| crystal | space group | theory | remark | E_f [eV atom⁻¹] |
|---|---|---|---|---|
| Zr2ZnO | Cmcm | N12 | doubtful: it includes the strain energy of another functional's geometry | -1.4 |